Simulation summary

the reaction cyclo[C(C)CCHCHCH]* → CCHCHCHCC* on Ru(0001) by r²SCAN+rVV10//rev-vdW-DF2 (remark: the same calculation in rev-vdW-DF2 missed its lab check) => activation energy from the adsorbed reactant 0.86 eV
cyclo[C(CHCH₃)CHCHCHCH]* + * → cyclo[C(CHCH₂)CHCHCHCH]* + H* over Mo(110) by RPBE//rev-vdW-DF2 => activation energy from the adsorbed reactant 0.39 eV, energy of the activated complex relative to the reactant in the gas phase -1.42 eV
loss of one H atom from adsorbed CH₃NH to the surface, forming CH₂NH* and H*, on Al-terminated RuAl(100) by r²SCAN+rVV10//rev-vdW-DF2 (remark: the same calculation in rev-vdW-DF2 missed its lab check) => activation energy from the adsorbed reactant 1.46 eV
reaction Ir(chd)* → Ir* + chd* on Ir(111), chd: 1,3-cyclohexadiene by r²SCAN+rVV10//rev-vdW-DF2 (remark: the same calculation in rev-vdW-DF2 missed its lab check; DFT didn't follow the whole path) => activation energy from the adsorbed reactant 1.05 eV
CH₃CH₂OH* → CH₂CH₂OH* + H* on Rh(111) precovered with 9.9 CO/nm², surface cell area 1.01 nm² by rev-vdW-DF2 (remark: this method missed its lab check on clean surfaces' barriers) => activation energy from the adsorbed reactant 0.92 eV, activation energy of the reverse reaction from the separately adsorbed products 0.38 eV, difference in gas-referenced transition-state energy between the covered and clean surfaces (covered − clean) 0.27 eV
the reaction SiH2Cl* → SiH2* + Cl* on Si-terminated NiSi2(111) by rev-vdW-DF2 (remark: this method missed its lab check) => activation energy from the adsorbed reactant 0.62 eV
surface reaction Ti(CH₃CH(CH₂)CH₃)(CH₃)Cl₂(ads) → Ti(CH₃)Cl₂(ads) + CH₃CH(CH₂)CH₃(ads) on Al-terminated Al₃Ti(110) by optB88-vdW//rev-vdW-DF2 (remark: the same calculation in rev-vdW-DF2 missed its lab check) => activation energy from the adsorbed reactant 0.55 eV